At the r2SCAN level, B3PSb2 (space group P3m1) shows a volume per atom of 15.9 Å³/atom.